Calculated properties

formula & case & method & remark & electron barrier height for polarization directed away from the interface [eV] & φ$_{Bn}$ at the interface where P points from the film into the electrode [eV] & Φ$_{p}$ (P pointing away from the interface) [eV] & φ$_{Bp}$ at the interface where P points from the film into the electrode [eV] \\
\hline
FE PbZr$_{0.5}$Ti$_{0.5}$O$_{3}$ (tetragonal, P4mm, (001) orientation) between the Co-terminated faces of two CoAl(001) electrodes shorted together & 17 cation planes thick, ending in (Zr,Ti)O2, ordered alloy, CsCl-type CoAl strained to fit the film, abrupt single-domain model & r²SCAN+rVV10 & the same calculation in HSE06 missed its lab check; sensitive to spin; a band edge is near the Fermi level in r2SCAN+rVV10, so carriers may spill into the film & 1.44 & 0.13 & 1.38 & 2.69 \\